Computed values

an interstitial H2 molecule in amorphous InGaZnO4 of low density (5.53 g/cm³), Fermi level at the conduction band minimum, against H2 gas by HSE06 (relaxed in HSE06) (remark: a learned potential made the glass; not checked against measurements) => standard deviation over sites beside voids of the formation energy (charge 0, where H2 stays whole) 0.06 eV